Q: What does r2SCAN+rVV10 give for the reaction [C2H5O]* + HfCp(NMe2)3 → NMe2* + [C2H5O]Hf(C5H5)(NMe2)2 (HfCp(NMe2)3 = (cyclopentadienyl)tris(dimethylamido)hafnium) at a full inhibitor layer of ethanol (bound by EtOH → C2H5O* + ½ H2; 5.7 per nm²), less one molecule per cell, on bare ruthenium(0001) (1.57 nm² supercell) (remark: not checked against measurements; from a constrained structure, not a true saddle; the products lie above the transition state)?
A: The transition-state energy (relative to the separated reactants) is 0.08 eV.

Q: What does PBE0-D3(BJ)//ωB97X-D3(BJ) give for the gas-phase dissociative electron attachment e⁻ + SiCl2(NMe3) → SiCl(NMe3) + Cl⁻ (remark: not checked against measurements)?
A: The thermochemical threshold energy at 0 K is 0.85 eV.

Task: estimate the r2SCAN-D4//ωB97X-D3(BJ) result for C2H5⁺ formation from gas-phase C2H5F (e⁻ + C2H5F → C2H5⁺ + F + 2e⁻) (parent molecule: fluoroethane).
Answer: thermochemical threshold energy at 0 K 12.91 eV

Q: What does HSE06 on r2SCAN geometries give for a Zn atom (bonded to 5 O; 3.63 Å from the defect) at an O vacancy holding one H (charge -1; as H on metal; the missing O was bonded to 1 In, 1 Ga and 2 Zn; nearest metals Ga at 1.9 Å, Zn at 2.0 Å, Zn at 2.3 Å, In at 2.9 Å and Zn at 3.5 Å) in amorphous In-Ga-Zn-O (In:Ga:Zn = 1:3:6) (remark: such values missed their lab check; a learned potential made the glass; it may ionize in a larger cell; metals trap two of the electrons, and in HSE06 such forms are almost never as stable as charge +1)?
A: The quadrupole coupling C_Q of ⁶⁷Zn is 12.8 MHz.

Task: estimate the rev-vdW-DF2//r2SCAN+rVV10 result for Mo(CO)6 adsorbed on a full inhibitor layer of (dimethylamino)trimethylsilane (bound by SiMe3(NMe2) → SiC5H14N* + ½ H2; 2.0 per nm²), less one molecule per cell, on bare tungsten(110) (1.48 nm² supercell) (remark: not checked against measurements).
Answer: molecular adsorption energy (negative if bound) -0.55 eV

Q: What does RPBE give for the Σ5 (310)[001] symmetric tilt grain boundary in fluorite NiSi2 (remark: not checked against measurements)?
A: The grain boundary energy is 0.690 J/m².

Task: estimate the HSE06 result for a pair made of an O vacancy defect and F at the O position in m-zirconia (minimum-energy configuration at every charge state) (remark: the supercell may bias an open shell's anisotropy; its two charges lie on unlike sites or axes; not checked against measurements).
Answer: transition level above the valence band top at a hydrostatic volume change of -1.5% (+1/0) 4.750 eV, transition level above the valence band top at a hydrostatic volume change of +1.5% (+1/0) 4.733 eV, transition level above the valence band top at -2% biaxial strain in the (001) plane (+1/0) 4.880 eV, transition level above the valence band top at +2% biaxial strain in the (001) plane (+1/0) 4.652 eV, transition level above the valence band top at -1% strain under uniaxial stress along [100] (+1/0) 4.759 eV and transition level above the valence band top at +1% strain under uniaxial stress along [100] (+1/0) 4.705 eV

Q: What does optB86b-vdW give for a stack of MoSe2, MoSe2 and WSe2 (bottom to top) in AbA BcB CaC stacking (registry given bottom first, anions in caps, strained to a shared lattice constant a) (remark: not checked against measurements)?
A: The calculated band gap is 1.0 eV.